Computed values

- MgBaB2O5 in C2: DFT-r2SCAN formation energy -2.91 eV/atom
- ZnMnCr in Imm2: DFT-r2SCAN states at the Fermi level per eV per atom of its element (Cr 3d) 0.36, states at the Fermi level per eV per atom of its element (Mn 3d) 0.21, states at the Fermi level per eV per atom of its element (Zn 3d) 0.003
- WHoO4Cl in C2/m: DFT-r2SCAN elastic constant (C44) 16.9 GPa, elastic constant (C55) 37.1 GPa, elastic constant (C66) 2.7 GPa, elastic constant (C15) 10.0 GPa, elastic constant (C25) -1.0 GPa, elastic constant (C35) -4.7 GPa
- RhRuY2 in P4/mmm: DFT-r2SCAN permittivity at 633 nm (ε1) -2.6, permittivity at 633 nm (ε2) 12
- MoZr in Imma: DFT-r2SCAN plasma frequency 5.19 eV, rms Fermi velocity 4.63 ×10⁵ m/s, resistivity times mean free path 8.96 ×10⁻¹⁶ Ω m², lowest plasma frequency 4.27 eV, highest plasma frequency 6.30 eV, resistivity times mean free path along best axis 5.89 ×10⁻¹⁶ Ω m²
- GaBaRbF6 in P-31c: DFT-r2SCAN field gradient Vzz (F) 7.82 ×10²¹ V/m², field gradient's asymmetry (F) 0.22
- W2LuCsO8 in P2/c: DFT-r2SCAN hole mass (along b) 6.6 m_e, hole mass (at 2° from c) 9.3 m_e
- Sc2Se2S in C2/m: r2SCAN shifted to the HSE06 gap calculated onset above band gap 0.62 eV, onset of direct absorption at 10 per μm 2.66 eV, direct absorption at 589 nm 0.055 per μm, efficiency of an ideal solar cell 0.5 μm thick by direct absorption 12.0 %